Relaxed structures from a DFT study of CH3CH(CH2)NCHCNC(CH3)CH3 adsorbed on Co/Si-terminated CoSi2(110)

They can include metastable forms and reference structures, such as a clean host or a free molecule. Learned potentials proposed many of the starting structures, and made any amorphous part.

A slab (C8Co40H13N2Si80), relaxed in rev-vdW-DF2 with the first 72 atoms held:
143
Lattice="13.1029 0 0 -4.3676 12.3535 0 0 0 25" pbc="T T F"
Co 0 0 6
Co 6.551 0 6
Si 2.184 0.772 6
Si 8.735 0.772 6
Si 0 2.316 6
Si 6.551 2.316 6
Co 2.184 3.088 6
Co 8.735 3.088 6
Si 4.368 3.861 6
Si 10.919 3.861 6
Si 2.184 5.405 6
Si 8.735 5.405 6
Co -2.184 6.177 6
Co 4.368 6.177 6
Si 0 6.949 6
Si 6.551 6.949 6
Si -2.184 8.493 6
Si 4.368 8.493 6
Co 0 9.265 6
Co 6.552 9.265 6
Si 2.184 10.037 6
Si 8.735 10.037 6
Si 0 11.581 6
Si 6.551 11.581 6
Co 3.276 0 7.891
Co 9.827 0 7.891
Si 5.46 0.772 7.891
Si 12.011 0.772 7.891
Si 3.276 2.316 7.891
Si 9.827 2.316 7.891
Co -1.092 3.088 7.891
Co 5.459 3.088 7.891
Si 1.092 3.861 7.891
Si 7.643 3.861 7.891
Si -1.092 5.405 7.891
Si 5.46 5.405 7.891
Co 1.092 6.177 7.891
Co 7.643 6.177 7.891
Si 3.276 6.949 7.891
Si 9.827 6.949 7.891
Si 1.092 8.493 7.891
Si 7.643 8.493 7.891
Co -3.276 9.265 7.891
Co 3.276 9.265 7.891
Si -1.092 10.037 7.891
Si 5.46 10.037 7.891
Si -3.276 11.581 7.891
Si 3.276 11.581 7.891
Co 0 0 9.783
Co 6.551 0 9.783
Si 2.184 0.772 9.783
Si 8.735 0.772 9.783
Si 0 2.316 9.783
Si 6.551 2.316 9.783
Co 2.184 3.088 9.783
Co 8.735 3.088 9.783
Si 4.368 3.861 9.783
Si 10.919 3.861 9.783
Si 2.184 5.405 9.783
Si 8.735 5.405 9.783
Co -2.184 6.177 9.783
Co 4.368 6.177 9.783
Si 0 6.949 9.783
Si 6.551 6.949 9.783
Si -2.184 8.493 9.783
Si 4.368 8.493 9.783
Co 0 9.265 9.783
Co 6.552 9.265 9.783
Si 2.184 10.037 9.783
Si 8.735 10.037 9.783
Si 0 11.581 9.783
Si 6.551 11.581 9.783
Si 11.95 0.733 11.62
Si 1.093 3.893 11.649
Co 1.11 6.182 11.634
Co 7.707 6.165 11.618
Co 9.805 9.241 11.621
Co 3.247 9.281 11.606
Co 5.432 12.308 11.637
Co 3.258 0.049 11.747
Si 5.472 0.803 11.689
Si 9.803 2.273 11.665
Co 5.443 3.126 11.654
Si 7.654 3.858 11.685
Si 5.5 5.46 11.695
Si 9.896 6.931 11.749
Si 3.317 6.978 11.681
Si 1.067 8.528 11.694
Si 7.615 8.471 11.705
Si -1.108 10.041 11.673
Si 5.444 9.986 11.702
Si -3.28 11.536 11.652
Si 3.237 11.591 11.708
Si 3.246 2.387 11.751
Co -1.088 3.097 11.754
Si -1.103 5.454 11.756
Si 0.048 2.156 13.447
Co 8.661 12.257 13.429
Si 8.746 0.773 13.53
Si 6.549 2.324 13.517
Co 8.736 3.082 13.526
Si 4.352 4.02 13.508
Si 0.149 7.013 13.536
Si -2.243 8.596 13.537
Si 0.067 11.546 13.46
Si 6.509 11.454 13.529
Co 6.541 0.017 13.581
Si 2.087 0.813 13.562
Co 2.141 3.352 13.571
Si 10.879 3.818 13.569
Si 8.783 5.402 13.576
Si 2.302 5.649 13.594
Co 4.514 6.38 13.572
Si 6.784 6.811 13.631
Si 4.181 8.646 13.618
Co 6.438 9.093 13.597
Co -0.036 9.292 13.569
Si 8.645 9.949 13.567
Si 2.193 10.033 13.572
Co -2.085 6.311 13.727
N 0.65 2.924 14.994
C -1.292 4.406 15.128
C 2.394 1.127 15.448
H 3.378 1.607 15.574
C -0.062 4.008 15.558
N -1.887 5.622 15.555
H 2.425 0.165 15.986
H 12.894 0.411 16.026
C 1.267 2.007 16.037
H 10.26 7.893 16.204
H 0.467 4.552 16.352
C 0.183 1.177 16.719
H 1.714 2.697 16.776
C 10.795 5.882 16.752
H 12.443 1.806 17.041
C 10.134 7.189 17.035
H 9.054 7.03 17.194
H 11.102 3.884 17.518
H 0.596 0.664 17.601
C 10.893 4.898 17.878
H -2.569 7.631 17.962
H 9.953 4.901 18.45
H -1.411 5.191 18.58

A slab (C8Co40H13N2Si80), relaxed in rev-vdW-DF2 with the first 72 atoms held:
143
Lattice="13.1029 0 0 -4.3676 12.3535 0 0 0 25" pbc="T T F"
Co 0 0 6
Co 6.551 0 6
Si 2.184 0.772 6
Si 8.735 0.772 6
Si 0 2.316 6
Si 6.551 2.316 6
Co 2.184 3.088 6
Co 8.735 3.088 6
Si 4.368 3.861 6
Si 10.919 3.861 6
Si 2.184 5.405 6
Si 8.735 5.405 6
Co -2.184 6.177 6
Co 4.368 6.177 6
Si 0 6.949 6
Si 6.551 6.949 6
Si -2.184 8.493 6
Si 4.368 8.493 6
Co 0 9.265 6
Co 6.552 9.265 6
Si 2.184 10.037 6
Si 8.735 10.037 6
Si 0 11.581 6
Si 6.551 11.581 6
Co 3.276 0 7.891
Co 9.827 0 7.891
Si 5.46 0.772 7.891
Si 12.011 0.772 7.891
Si 3.276 2.316 7.891
Si 9.827 2.316 7.891
Co -1.092 3.088 7.891
Co 5.459 3.088 7.891
Si 1.092 3.861 7.891
Si 7.643 3.861 7.891
Si -1.092 5.405 7.891
Si 5.46 5.405 7.891
Co 1.092 6.177 7.891
Co 7.643 6.177 7.891
Si 3.276 6.949 7.891
Si 9.827 6.949 7.891
Si 1.092 8.493 7.891
Si 7.643 8.493 7.891
Co -3.276 9.265 7.891
Co 3.276 9.265 7.891
Si -1.092 10.037 7.891
Si 5.46 10.037 7.891
Si -3.276 11.581 7.891
Si 3.276 11.581 7.891
Co 0 0 9.783
Co 6.551 0 9.783
Si 2.184 0.772 9.783
Si 8.735 0.772 9.783
Si 0 2.316 9.783
Si 6.551 2.316 9.783
Co 2.184 3.088 9.783
Co 8.735 3.088 9.783
Si 4.368 3.861 9.783
Si 10.919 3.861 9.783
Si 2.184 5.405 9.783
Si 8.735 5.405 9.783
Co -2.184 6.177 9.783
Co 4.368 6.177 9.783
Si 0 6.949 9.783
Si 6.551 6.949 9.783
Si -2.184 8.493 9.783
Si 4.368 8.493 9.783
Co 0 9.265 9.783
Co 6.552 9.265 9.783
Si 2.184 10.037 9.783
Si 8.735 10.037 9.783
Si 0 11.581 9.783
Si 6.551 11.581 9.783
Co 5.468 3.094 11.608
Co 7.648 6.159 11.619
Co 9.798 9.248 11.649
Co 3.259 9.315 11.636
Co 5.454 12.341 11.608
Si 11.997 0.76 11.679
Si 3.302 2.341 11.683
Si 9.819 2.306 11.688
Co -1.065 3.086 11.726
Si 7.672 3.847 11.695
Si 1.148 3.881 11.689
Si -1.092 5.422 11.691
Si 5.448 5.428 11.696
Co 1.111 6.182 11.658
Si 9.833 6.932 11.699
Si 3.299 6.985 11.697
Si 1.096 8.505 11.678
Si 7.611 8.478 11.704
Si -1.115 10.002 11.668
Si 5.465 10.018 11.698
Si -3.325 11.539 11.659
Co -1.074 12.35 11.732
Si 5.517 0.775 11.758
Si 3.25 11.641 11.751
Si 2.056 0.747 13.392
Si 0.087 2.333 13.525
Si 10.862 3.903 13.489
Si 2.241 5.391 13.512
Si -0.026 6.957 13.508
Si -2.167 8.509 13.533
Co 0.018 9.263 13.524
Si 8.698 10.025 13.532
Si 6.461 11.519 13.547
Si 8.872 0.743 13.568
Si 6.526 2.478 13.551
Co 2.287 3.103 13.586
Co 8.745 3.066 13.579
Si 4.485 3.93 13.563
Si 8.694 5.416 13.566
Co 10.907 6.176 13.576
Co 4.407 6.256 13.575
Si 6.642 6.889 13.564
Si 4.267 8.571 13.574
Co 6.5 9.202 13.584
Si 2.192 10.074 13.579
Si -0.005 11.531 13.55
Co 8.669 12.331 13.551
Co 6.658 0.132 13.731
N 2.46 1.495 15.007
C 4.543 0.234 15.132
H 12.771 0.322 15.281
C -0.031 1.44 15.275
N 5.892 0.102 15.553
C 3.728 1.225 15.582
H 12.249 1.877 15.862
C 1.324 1.566 16.001
H 1.233 3.724 16.199
H 8.352 0.119 16.276
H 4.052 1.903 16.381
H 1.452 0.685 16.66
C 1.913 12.128 16.745
C 1.392 2.84 16.836
H 3.625 10.883 16.986
C 3.369 11.958 17.023
H 2.362 2.949 17.341
H -0.07 11.71 17.506
H 0.611 2.816 17.609
C 0.958 11.84 17.864
H 3.618 12.318 18.032
H 1.284 10.932 18.393
H 5.34 0.305 18.603

A slab (C8Co40H13N2Si80), relaxed in rev-vdW-DF2 with the first 72 atoms held:
143
Lattice="13.1029 0 0 -4.3676 12.3535 0 0 0 25" pbc="T T F"
Co 0 0 6
Co 6.551 0 6
Si 2.184 0.772 6
Si 8.735 0.772 6
Si 0 2.316 6
Si 6.551 2.316 6
Co 2.184 3.088 6
Co 8.735 3.088 6
Si 4.368 3.861 6
Si 10.919 3.861 6
Si 2.184 5.405 6
Si 8.735 5.405 6
Co -2.184 6.177 6
Co 4.368 6.177 6
Si 0 6.949 6
Si 6.551 6.949 6
Si -2.184 8.493 6
Si 4.368 8.493 6
Co 0 9.265 6
Co 6.552 9.265 6
Si 2.184 10.037 6
Si 8.735 10.037 6
Si 0 11.581 6
Si 6.551 11.581 6
Co 3.276 0 7.891
Co 9.827 0 7.891
Si 5.46 0.772 7.891
Si 12.011 0.772 7.891
Si 3.276 2.316 7.891
Si 9.827 2.316 7.891
Co -1.092 3.088 7.891
Co 5.459 3.088 7.891
Si 1.092 3.861 7.891
Si 7.643 3.861 7.891
Si -1.092 5.405 7.891
Si 5.46 5.405 7.891
Co 1.092 6.177 7.891
Co 7.643 6.177 7.891
Si 3.276 6.949 7.891
Si 9.827 6.949 7.891
Si 1.092 8.493 7.891
Si 7.643 8.493 7.891
Co -3.276 9.265 7.891
Co 3.276 9.265 7.891
Si -1.092 10.037 7.891
Si 5.46 10.037 7.891
Si -3.276 11.581 7.891
Si 3.276 11.581 7.891
Co 0 0 9.783
Co 6.551 0 9.783
Si 2.184 0.772 9.783
Si 8.735 0.772 9.783
Si 0 2.316 9.783
Si 6.551 2.316 9.783
Co 2.184 3.088 9.783
Co 8.735 3.088 9.783
Si 4.368 3.861 9.783
Si 10.919 3.861 9.783
Si 2.184 5.405 9.783
Si 8.735 5.405 9.783
Co -2.184 6.177 9.783
Co 4.368 6.177 9.783
Si 0 6.949 9.783
Si 6.551 6.949 9.783
Si -2.184 8.493 9.783
Si 4.368 8.493 9.783
Co 0 9.265 9.783
Co 6.552 9.265 9.783
Si 2.184 10.037 9.783
Si 8.735 10.037 9.783
Si 0 11.581 9.783
Si 6.551 11.581 9.783
Co 9.826 0.018 11.637
Co -1.067 3.068 11.607
Co 1.059 6.136 11.641
Co 7.61 6.231 11.617
Si 1.079 8.424 11.616
Co 9.81 9.237 11.623
Si 12.053 0.761 11.693
Si 3.303 2.338 11.688
Si 9.843 2.366 11.68
Co 5.501 3.085 11.652
Si 1.116 3.826 11.709
Si 7.682 3.916 11.695
Si -1.135 5.374 11.702
Si 5.453 5.412 11.684
Si 3.244 6.911 11.664
Si 9.814 6.914 11.705
Si 7.602 8.549 11.747
Si -1.132 10.016 11.654
Si -3.265 11.568 11.672
Si 3.304 11.591 11.65
Co -1.038 12.352 11.746
Si 5.538 0.769 11.751
Co 3.28 9.273 11.758
Si 5.508 10.041 11.755
Co -0.058 9.152 13.426
Si 2.131 0.823 13.458
Si 6.706 2.358 13.512
Si 4.381 3.854 13.52
Si 2.183 5.411 13.526
Co 4.36 6.169 13.527
Si -0.108 6.865 13.535
Si 2.024 10.023 13.475
Si 8.842 10.021 13.533
Si 6.57 11.737 13.532
Co 6.819 0.054 13.571
Si 8.928 0.971 13.59
Si -0.004 2.325 13.572
Co 2.207 3.083 13.583
Co 8.881 3.297 13.572
Si 11.129 3.735 13.62
Si 8.525 5.579 13.632
Co 10.793 6.01 13.596
Si 6.53 6.988 13.574
Si -2.229 8.377 13.561
Si 4.327 8.432 13.574
Si 0.078 11.495 13.551
Co -4.327 12.334 13.568
Co 6.639 9.394 13.722
N 2.556 10.893 15.006
C 4.584 9.519 15.12
C 0.247 11.872 15.434
N 5.927 9.355 15.548
C 3.826 10.571 15.542
H 4.723 0.607 15.578
C 1.457 11.129 16.042
H -0.665 11.557 15.968
H 8.379 9.103 16.171
H 4.223 11.264 16.291
H 1.132 10.12 16.36
C 6.307 9.061 16.751
H 6.796 0.497 16.952
C 7.757 8.859 17.041
H 7.937 7.806 17.32
C 1.974 11.895 17.258
H 4.312 8.75 17.527
H 2.703 11.321 17.847
C 5.343 8.868 17.883
H 8.066 9.474 17.901
H 1.121 12.121 17.912
H 5.636 7.982 18.466
H 5.38 9.727 18.573

A slab (C8Co40H13N2Si80), relaxed in rev-vdW-DF2 with the first 72 atoms held:
143
Lattice="13.1029 0 0 -4.3676 12.3535 0 0 0 25" pbc="T T F"
Co 0 0 6
Co 6.551 0 6
Si 2.184 0.772 6
Si 8.735 0.772 6
Si 0 2.316 6
Si 6.551 2.316 6
Co 2.184 3.088 6
Co 8.735 3.088 6
Si 4.368 3.861 6
Si 10.919 3.861 6
Si 2.184 5.405 6
Si 8.735 5.405 6
Co -2.184 6.177 6
Co 4.368 6.177 6
Si 0 6.949 6
Si 6.551 6.949 6
Si -2.184 8.493 6
Si 4.368 8.493 6
Co 0 9.265 6
Co 6.552 9.265 6
Si 2.184 10.037 6
Si 8.735 10.037 6
Si 0 11.581 6
Si 6.551 11.581 6
Co 3.276 0 7.891
Co 9.827 0 7.891
Si 5.46 0.772 7.891
Si 12.011 0.772 7.891
Si 3.276 2.316 7.891
Si 9.827 2.316 7.891
Co -1.092 3.088 7.891
Co 5.459 3.088 7.891
Si 1.092 3.861 7.891
Si 7.643 3.861 7.891
Si -1.092 5.405 7.891
Si 5.46 5.405 7.891
Co 1.092 6.177 7.891
Co 7.643 6.177 7.891
Si 3.276 6.949 7.891
Si 9.827 6.949 7.891
Si 1.092 8.493 7.891
Si 7.643 8.493 7.891
Co -3.276 9.265 7.891
Co 3.276 9.265 7.891
Si -1.092 10.037 7.891
Si 5.46 10.037 7.891
Si -3.276 11.581 7.891
Si 3.276 11.581 7.891
Co 0 0 9.783
Co 6.551 0 9.783
Si 2.184 0.772 9.783
Si 8.735 0.772 9.783
Si 0 2.316 9.783
Si 6.551 2.316 9.783
Co 2.184 3.088 9.783
Co 8.735 3.088 9.783
Si 4.368 3.861 9.783
Si 10.919 3.861 9.783
Si 2.184 5.405 9.783
Si 8.735 5.405 9.783
Co -2.184 6.177 9.783
Co 4.368 6.177 9.783
Si 0 6.949 9.783
Si 6.551 6.949 9.783
Si -2.184 8.493 9.783
Si 4.368 8.493 9.783
Co 0 9.265 9.783
Co 6.552 9.265 9.783
Si 2.184 10.037 9.783
Si 8.735 10.037 9.783
Si 0 11.581 9.783
Si 6.551 11.581 9.783
Co 5.45 3.104 11.617
Si 5.483 5.398 11.641
Co 7.645 6.186 11.606
Co -3.254 9.267 11.622
Co -1.103 12.345 11.62
Co 9.801 0.005 11.721
Si 12.021 0.748 11.702
Si 5.446 0.786 11.672
Si 3.284 2.309 11.672
Si 9.828 2.337 11.675
Co -1.083 3.072 11.654
Si 1.113 3.846 11.721
Si 7.646 3.866 11.675
Si -1.118 5.379 11.681
Si 3.277 6.927 11.71
Si 9.827 6.961 11.667
Si 1.08 8.482 11.69
Si 7.662 8.5 11.686
Co 3.278 9.287 11.722
Si -1.073 10.03 11.7
Si 5.501 10.038 11.687
Si -3.288 11.579 11.705
Si 3.258 11.643 11.701
Co 1.085 6.164 11.779
Si 4.545 8.404 13.376
Si 0.02 2.265 13.495
Si 6.52 2.444 13.544
Co 2.218 2.976 13.529
Co 8.72 3.088 13.534
Si 10.875 3.878 13.51
Si 8.679 5.408 13.539
Co 4.499 6.147 13.489
Co 10.837 6.182 13.514
Si -0.152 6.963 13.507
Si 2.13 10.186 13.451
Si 6.599 11.564 13.493
Co 6.467 0.127 13.558
Si 2.221 0.688 13.566
Si 8.715 0.789 13.614
Si 4.382 3.829 13.59
Si 2.293 5.326 13.624
Si 6.67 6.934 13.592
Si -2.177 8.526 13.589
Co 0.056 9.3 13.604
Co 6.644 9.271 13.577
Si 8.855 9.98 13.579
Si -0.036 11.617 13.556
Co -4.354 12.314 13.6
C 1.043 8.4 15.014
N 0.804 7.066 15.052
N 2.73 10.014 15.194
H 6.774 0.18 15.34
C 3.538 12.322 15.259
C 1.639 5.927 15.446
H 4.733 10.513 15.437
H -0.158 4.678 15.493
C 2.036 9.062 15.807
C 3.752 10.889 15.792
H 3.512 6.973 15.938
H 8.265 0.709 15.995
C 0.736 4.881 16.099
H 1.279 3.933 16.237
C 2.815 6.233 16.363
H 3.386 5.306 16.527
H 2.23 8.813 16.853
H 0.402 5.246 17.087
H 2.464 6.587 17.349
C 3.745 10.849 17.316
H 3.966 9.842 17.7
H 2.776 11.183 17.72
H 4.528 11.521 17.693
